First-principles data

| Compound | Space group | Functional | Incompressibility [GPa] |
|---|---|---|---|
| HfSiS | No. 129 | PET-OMAD-S (machine-learned potential) | 136 |